Within r2SCAN+rVV10, a surface O atom (bonded to Ga and Zn; accepting an H bond from N; 0.2 Å below the adsorbate-free surface's top heavy atom) beside intact adsorbed SiMe3(NHSiMe3) on clean amorphous InGaZnO4 surface (surface coverage 0.86 nm⁻²) (remark: one small patch, and a learned potential made the glass; a bond of the surface opens) is found to have an O-Ga bond distance of 1.81 Å, an O-Zn bond distance of 1.85 Å and an accepted H-bond length (H···acceptor, N donor) of 1.85 Å.